monoclinic AuScCaTe₃ (No. 11) by hybrid DFT (HSE06) → calculated VBM–CBM gap 0.37 eV
orthorhombic GaEr (No. 63) by hybrid DFT (HSE06) → calculated VBM–CBM gap 0.00 eV
YInSe2 (R-3m) by DFT (PBEsol) → calculated VBM–CBM gap 0.38 eV
rhombohedral GaIrSrBa (11-20) surface (No. 160), thickness t = 6.5 Å by hybrid DFT (HSE06) → calculated VBM–CBM gap 0.00 eV